First-principles data

Within r2SCAN on r2SCAN+rVV10 geometries, the adsorbed product of the step N-HfCl2(NH2)* + NH3 → N-HfCl(NH2)2* + HCl (earlier: HfCl4 binds at N-H and loses Cl as HCl, then NH3 replaces the grafted group's Cl with NH2, releasing HCl) on β-Si3N4(0001) (6.0 NH2/nm², 6.0 NH/nm²) (coverage 0.67 × 10¹⁴ cm⁻²) (remark: the product may have lower forms) is found to have an adsorbate-induced VL shift vs. the surface before adsorption of 1.00 eV.
Reacted SiH2 (turned into FH2Si (with F from the slab, on Al)) on fluorinated α-Al2O3(0001) surface with 15.3 bridging F atoms per nm² (coverage 0.73 × 10¹⁴ cm⁻²) was studied in r2SCAN on r2SCAN+rVV10 geometries (remark: other products may be lower), where its adsorbate-induced VL shift vs. the surface before adsorption equals 0.23 eV.
Within r2SCAN on r2SCAN+rVV10 geometries, intact adsorbed tricarbonyl(2,3-dimethylbutadiene)ruthenium on hydroxylated monoclinic HfO2(-111), with 2.3 terminal OH and 2.3 bridging OH per nm² (coverage 0.76 per nm²) is found to have an adsorbate-induced VL shift vs. the surface before adsorption of -0.70 eV.
Intact adsorbed Cl2 on bare amorphous InGaZnO4 (coverage 0.86 per nm²) was studied in r2SCAN on r2SCAN+rVV10 geometries (remark: one small patch, and a learned potential made the glass; partly dissociated, with a bond stretched by over 18%; at best metastable, as a reacted form is lower), where its adsorbate-induced VL shift vs. the surface before adsorption equals -0.02 eV.
Reacted HCOOH (inserted into a surface Si-Si bond) on Si(100)-2×1 surface saturated with H–Si–Si–OH dimers, all oriented the same way within a row (coverage 0.85 × 10¹⁴ cm⁻²) was studied in r2SCAN on r2SCAN+rVV10 geometries (remark: other products may be lower), where its adsorbate-induced VL shift vs. the surface before adsorption equals -0.25 eV.
Within r2SCAN on r2SCAN+rVV10 geometries, reacted GeH2 (turned into GeH3O (with OH from the slab, on Si)) on (101) surface of α-cristobalite SiO2 with a single-silanol density of 4.9 nm⁻² (coverage 0.61 × 10¹⁴ cm⁻²) (remark: other products may be lower) is found to have an adsorbate-induced VL shift vs. the surface before adsorption of 0.02 eV.
Within r2SCAN on r2SCAN+rVV10 geometries, reacted B2H6 (rearranged) on OH-terminated m-ZrO2(-111) (4.5 bridging OH nm⁻²) (coverage 0.75 × 10¹⁴ cm⁻²) (remark: other products may be lower) is found to have an adsorbate-induced VL shift vs. the surface before adsorption of 0.22 eV.
Within r2SCAN on r2SCAN+rVV10 geometries, reacted HCl (split into Cl (on Ge) and H (on Ge)) on clean (100) surface of germanium with p(2×2) ordering of buckled dimers (coverage 0.78 × 10¹⁴ cm⁻²) (remark: other products may be lower) is found to have an adsorbate-induced VL shift vs. the surface before adsorption of 0.25 eV.
Reacted SiMe3Cl (split into C3H9Si (on Ge) and Cl (on Si)) on buckled-dimer Si0.5Ge0.5(100)p(2×2) surface without adsorbates (coverage 0.82 × 10¹⁴ cm⁻²) was studied in r2SCAN on r2SCAN+rVV10 geometries (remark: one random arrangement of the alloy; other products may be lower), where its adsorbate-induced VL shift vs. the surface before adsorption equals -0.33 eV.
Within r2SCAN on r2SCAN+rVV10 geometries, intact adsorbed acetic acid on bare GaAs(110) (coverage 0.74 per nm²) is found to have an adsorbate-induced VL shift vs. the surface before adsorption of -0.58 eV.
The adsorbed product of the step S-H* + Hf(NMe2)4 → S-Hf(NMe2)3* + HNMe2 on zinc-blende ZnS(110), with one H2S for each top Zn, a third of them split into SH and H (coverage 0.82 × 10¹⁴ cm⁻²) was studied in r2SCAN on r2SCAN+rVV10 geometries (remark: the surface is metastable, as it has a lower form; the product may have lower forms), where its adsorbate-induced VL shift vs. the surface before adsorption equals -0.20 eV.